a-SnO₂, one He atom by transition-state theory on PBE0-D3(BJ) on r2SCAN+rVV10 geometries (remark: not checked against measurements; a learned potential made the glass; uncertain by an order of magnitude or more; a real film may be far more permeable) -> log10 permeability in mol/(m s Pa) at 25 °C (dilute-gas limit, median of 5 cells) -43.1, log10 permeability in mol/(m s Pa) at 200 °C (dilute-gas limit, median of 5 cells) -32.0, log10 permeability in mol/(m s Pa) at 400 °C (dilute-gas limit, median of 5 cells) -26.4
rearranged form of amorphous Al2O3 with F, one impact of a neutral 25 eV Ar atom, incident along the normal, on a line that passes 0.41 Å from Al 1.6 Å below the top and 1.94 Å from O 0.8 Å below the top, slab at 0 K, depths below the host's highest atom, negative above it by r2SCAN molecular dynamics (remark: one trajectory, not a mean; a learned potential made the glass) -> projectile depth at 55.7 fs 0.29 Å, projectile depth at 80.2 fs -0.07 Å, projectile depth at 103.1 fs -0.49 Å, projectile depth at 126.6 fs -0.95 Å, projectile depth at 174.5 fs -1.96 Å, projectile depth at 198.5 fs -2.46 Å
COOH adsorbed on Rh(111) precovered with 1.3 (Cp) per nm², 1.57 nm² cell by rev-vdW-DF2 (remark: this method missed its lab check on clean surfaces) -> formation energy taking H₂O(g), CH₄(g) and H₂(g) as reference states 1.08 eV
a single Au adatom at a B step (with a triangular microfacet) of Zr(0001) by transition-state theory on RPBE with PBEsol's prefactor (remark: the same calculation in r2SCAN+rVV10 missed its lab check on barriers; the program warned about an electronic state; the slab's magnetism may be an artefact) -> hop frequency per pathway for crossing the descending step at 25 °C 3500 s⁻¹, hop frequency per pathway for crossing the descending step at 100 °C 190000 s⁻¹, hop frequency per pathway for crossing the descending step at 250 °C 1.8e+07 s⁻¹, hop frequency per pathway for crossing the descending step at 400 °C 2.3e+08 s⁻¹
monoclinic ZrO₂ (No. 14), complex of silicon incorporated on the zirconium sublattice and niobium incorporated on the zirconium sublattice (Si_Zr–Nb_Zr), charge -1, spin 1, about C1 symmetry, nucleus: Zr with 7 O at 2.07 to 2.26 Å, 3.45 Å from the atom with the most spin by DD-PBE0 on HSE06 geometries (remark: hardly checked against measurements for such a metal; the isotropic part is numerically unsure by about 3 MHz; the isotropic part lacks core polarization) -> ⁹¹Zr isotropic hyperfine coupling constant -3.70 MHz
4H-SiC, complex of silicon on the carbon site and oxygen incorporated on the carbon sublattice (Si_C–O_C), 4H polytype, charge +1, spin 1/2, on the hexagonal site of C and the quasi-cubic site of C, about Cs symmetry, nucleus: Si with 4 C at 1.85 to 1.88 Å, 2.93 Å from the atom with the most spin, mean of 2 alike by PBEsol on HSE06 geometries (remark: this charge is never the stable one) -> Voronoi atomic spin population ρ 0.022 electrons
wurtzite AlN (No. 186), complex of oxygen incorporated on the nitrogen sublattice and hafnium incorporated on the aluminum sublattice (O_N–Hf_Al), -1 charge state, S = 1/2, symmetry close to Cs by r2SCAN on HSE06 geometries -> total net spin on aluminum atoms 0.31 electrons, total net spin on hafnium atoms 0.40 electrons, total net spin on nitrogen atoms 0.27 electrons, total net spin on oxygen atoms 0.02 electrons
amorphous HfO₂ with 6.7 OH groups/nm², Si atom (bonded to 4 I, and to 2 O of the surface) of intact adsorbed SiI4, adsorption density 0.84 nm⁻² by r2SCAN ΔSCF on r2SCAN+rVV10 geometries (remark: its lab check passed, but had no case like this; one small patch, and a learned potential made the glass; at best metastable, as a reacted form is lower) -> binding energy Eb of the silicon 2p3/2 level with respect to the vacuum level of the surface without adsorbates (calibrated to one measured line) 107.01 eV